N12 gives Zr$_{2}$NiP$_{2}$ (11$\bar{2}$0) in P6$_{3}$/mmc, #194 (7.5 Å thick layer) a calculated band gap of 0.00 eV.

hybrid DFT (HSE06) predicts that lithium orthoantimonate (010) in P2/c, #13 (12.2 Å thick layer) has a surface energy of 2.03 J/m2.

HSE06+D3 predicts that a 2D sheet of Lu$_{2}$CAt$_{2}$ in P$\bar{3}$m1, #164 (3-layer slab) has a calculated min. direct gap of 1.766 eV.

PBEsol+DMFT gives TaCr2 in Fd-3m a largest long-lived d-shell local moment in the paramagnetic state of 0.227 μB and an instantaneous d-shell moment (maximum over sites) of 1.972 μB.

DFT (PBEsol) predicts that the (100) surface of YScSb in P4/nmm (10.7 Å film) has a surface energy of 1.31 J/m2.

hybrid DFT (HSE06) predicts that neutral antisite Te on the Na sublattice (Te$_{Na}$) in Rb$_{5}$NaO$_{2}$Te in P4/mmm, #123 (supercell of 36 atoms) has a calculated energy gap between occupied and unoccupied states of 1.063 eV, a total spin magnetic moment of the cell of 1 μB and a largest local spin magnetic moment μ$_{spin}$ of 0.267 μB.

DFT (r2SCAN) gives Mg$_{3}$Y$_{3}$CuSi$_{2}$ (10$\bar{1}$0) in P$\bar{6}$2m, #189 (18.5 Å thick layer) a surface energy of 1.35 J/m2.

hybrid DFT (HSE06) predicts that tantalum monoarsenide in I4$_{1}$md, #109 has a calculated energy gap between occupied and unoccupied states of 0.024 eV.